DFT results

Calculations on hexagonal CuNi6Ge [P-6m2] (uniaxial [1-100] strain of +3%) with r²SCAN yield a density of states within about 0.2 eV of the Fermi energy of 0.938 states/eV per atom, a spin polarization ratio near the Fermi energy of -59.39 % and a maximum site-projected spin moment of 0.445 Bohr magnetons.

Calculations on trigonal CuMo2Ti3 [P-3m1] with BLYP (remark: doubtful: it includes the strain energy of another functional's geometry) yield an E_f of -0.10 eV per atom.

With HSE, we obtain for 6H-Ta2Ba4O9 [P6_3/m] a calculated minimum direct energy gap of 5.336 eV.

With PET-OMat-S (machine-learned potential), we obtain for SrAg2Pt [Cmcm] an E_f of -0.36 eV per atom.